Calculated properties

Calculations on SmNi2Sb2 in P4/nmm with DFT-r2SCAN yield a bulk resistivity times mean free path along the axis where the product is largest of 27.6 ×10⁻¹⁶ Ω m².
Calculations on As2 Ba1 Ir1 Ni1 in I-4m2, #119 with DFT-r2SCAN yield a bulk resistivity times mean free path along the axis where the product is largest of 26.6 ×10⁻¹⁶ Ω m².
With DFT-r2SCAN, we obtain for Ti2V2C3 in C2/m a bulk resistivity times mean free path along the axis where the product is largest of 25.5 ×10⁻¹⁶ Ω m².
With DFT-r2SCAN, we obtain for Au3 Ge1 V12 in Pmmm, #47 a bulk resistivity times mean free path along the axis where the product is largest of 37.6 ×10⁻¹⁶ Ω m².
With DFT-r2SCAN, we obtain for Al1 Ga4 Y2 Zn3 in P-4m2, #115 a bulk resistivity times mean free path along the axis where the product is largest of 30.5 ×10⁻¹⁶ Ω m².
With DFT-r2SCAN, we obtain for Ni1 Pt5 in P-62m, #189 a bulk resistivity times mean free path along the axis where the product is largest of 9.56 ×10⁻¹⁶ Ω m² and a degree of transport spin polarisation of 7 %.
Calculations on D024 HfPt$_{3}$ in P6$_{3}$/mmc, #194 with DFT-r2SCAN yield a bulk resistivity times mean free path along the axis where the product is largest of 93.9 ×10⁻¹⁶ Ω m².
Calculations on Ba1 Cd1 Sb2 Yb1 in Cmc2$_{1}$, #36 with r2SCAN+rVV10 yield a bulk resistivity times mean free path along the axis where the product is largest of 634 ×10⁻¹⁶ Ω m².
Calculations on Rh1 Ru1 V2 in C2/m, #12 with DFT-r2SCAN yield a bulk resistivity times mean free path along the axis where the product is largest of 23.8 ×10⁻¹⁶ Ω m².
Calculations on C2 Hf6 N3 in P-31m, #162 with DFT-r2SCAN yield a bulk resistivity times mean free path along the axis where the product is largest of 29.1 ×10⁻¹⁶ Ω m².
With DFT-r2SCAN, we obtain for La3Pd2Zn4 in C2/m a bulk resistivity times mean free path along the axis where the product is largest of 19.9 ×10⁻¹⁶ Ω m².
With r2SCAN+rVV10, we obtain for Ag1 Ba2 Se5 Zr1 in Cmc2$_{1}$, #36 a bulk resistivity times mean free path along the axis where the product is largest of 413 ×10⁻¹⁶ Ω m².